DFT results

SnZrSe<sub>4</sub>, 2D sheet, +2.4% uniaxial strain in its plane, at right angles to a shortest lattice vector
functional: GGA-PBE
lattice parameter a: 3.762 Å
lattice constant b: 6.938 Å
average nearest-neighbor distance: 2.713 Å
thickness t measured between outermost atomic centres: 3.182 Å
shortest Sn nearest-neighbour distance: 2.725 Å
maximum distance from Sn to its first-shell neighbors: 2.847 Å

Co<sub>2</sub>GeSi (space group P2<sub>1</sub>, monoclinic)
functional: GGA-PBEsol
lattice parameter a: 4.481 Å
lattice constant b: 4.474 Å
cell parameter along the c axis: 8.958 Å
ρ<sub>calc</sub>: 8.085 g/cm3
average nearest-neighbor distance: 2.319 Å
angle β between the conventional lattice vectors a and c: 90.13 °

Al<sub>5</sub>CuNbTi (space group P4/mmm, tetragonal), -1% biaxial strain in the (001) plane
functional: r²SCAN
lattice parameter a: 3.760 Å
cell parameter along the c axis: 8.612 Å
ρ<sub>calc</sub>: 4.627 g/cm3
average nearest-neighbor distance: 2.659 Å
shortest Nb nearest-neighbour distance: 2.659 Å
maximum distance from Nb to its first-shell neighbors: 2.900 Å

NaCl-type lithium hydride, -1.6% uniaxial strain along [111]
functional: GGA-PBEsol
lattice parameter a: 3.955 Å
ρ<sub>calc</sub>: 0.854 g/cm3
average nearest-neighbor distance: 1.977 Å
shortest H nearest-neighbour distance: 1.977 Å
maximum distance from H to its first-shell neighbors: 1.977 Å
⟨ε<sub>⊥</sub>⟩: 0.102 %
measured: unstrained LiH (Fm-3m): density 0.778 g/cm³ (single crystal, 298 K, 7Li isotope); unstrained LiH (rock salt, Fm-3m): a = 4.085 Å (X-ray diffraction)